Computed values

At the DFT (r2SCAN) level, tetragonal lanthanum zinc phosphide (La2ZnP4) (P-4m2) shows a modulus of the zinc nuclear quadrupole coupling e²Qq/h of 1.84 MHz and a frequency of the uppermost Zn NQR line of 0.552 MHz.